TiO2-terminated (001) face of tetragonal SrTiO3, bare to begin with, after each of 5.0 O per nm² is replaced by 2 F, reaction O(surface) + F2(g) → 2 F(surface) + 1/2 O2(g), periodic surface cell, 1.21 nm² in area; HSE06//r²SCAN+rVV10 (remark: not checked against measurements; a rebuilt layer, which a real surface needn't reach; the slab may be too thin); mean energy of reaction for building up this coverage from zero: -5.49 eV
Ge(100)-(2×1), with one H on each dimer atom, after adsorbing 6.3 O per nm², reaction O(g) → O(surface), 1.28 nm² cell; r²SCAN+rVV10 (remark: this method missed its lab check on metals; a rebuilt layer, which a real surface needn't reach); mean energy of reaction for building up this coverage from zero: -5.54 eV
N/Ag(111) with 4.6 N atoms nm⁻² adsorbed on the originally clean surface, reaction NH3(g) → N(surface) + 3/2 H2(g), periodic surface cell, 0.86 nm² in area; RPBE//r²SCAN+rVV10 (remark: r2SCAN+rVV10 missed its lab check; a rebuilt layer, which a real surface needn't reach); mean energy of reaction for building up this coverage from zero: 3.95 eV
GaN(10-10), with one OH on each top Ga and one H on each top N, after replacing 4.1 OH per nm² by Cl, reaction OH(surface) + HCl(g) → Cl(surface) + H2O(g), 0.99 nm² cell; r²SCAN+rVV10 (remark: not checked against measurements); mean energy of reaction for building up this coverage from zero: -0.50 eV; avg. reaction energy, initial coverage 2.0 nm⁻², final coverage as stated: -0.45 eV
Ir(111), with a quarter layer of O in fcc hollows (2×2), after adsorbing 11.8 F per nm², reaction F(g) → F(surface), 1.02 nm² cell; r²SCAN+rVV10 (remark: this method missed its lab check; a rebuilt layer, which a real surface needn't reach; r2SCAN+rVV10's magnetism here may be an artefact); mean energy of reaction for building up this coverage from zero: -3.17 eV
β-Si3N4(10-10) terminated by 4.5 NH2 and 4.5 NH per nm², after substitution of 0.8 NH2 per nm² by F, reaction NH2(surface) + HF(g) → F(surface) + NH3(g), periodic surface cell, 1.32 nm² in area; r²SCAN+rVV10 (remark: not checked against measurements); mean energy of reaction for building up this coverage from zero: -1.16 eV
initially bare ZrN(100), after replacing 2.4 N per nm² by 2 O each, reaction N(surface) + 2 H2O(g) → 2 O(surface) + NH3(g) + 1/2 H2(g), 0.84 nm² cell; r²SCAN+rVV10 (remark: not checked against measurements; a rebuilt layer, which a real surface needn't reach); mean energy of reaction for building up this coverage from zero: -2.13 eV; avg. reaction energy, initial coverage 1.2 nm⁻², final coverage as stated: -2.35 eV